Crystal	Space group	Case	Theory	Strain energy [meV/atom]	⟨σ<sub>∥</sub>⟩ (tension positive) [GPa]
In2Al3P5	Imm2	+2% biaxial strain in the (100) plane, other dimensions held	DFT-PBEsol	10.02	3.459
W<sub>3</sub>NbS<sub>4</sub>Te<sub>4</sub>	P3m1	(0001)-plane biaxial strain: +2.4%	r²SCAN+D3(BJ)	15.34	4.707